Calculations on Sc6Zn3Ga (P2_1/m) with r2SCAN meta-GGA yield a ΔEf of -0.36 eV per atom.
With r²SCAN+rVV10, we obtain for PtTeCl2 (P2_1/m) a ΔEf of -0.63 eV per atom.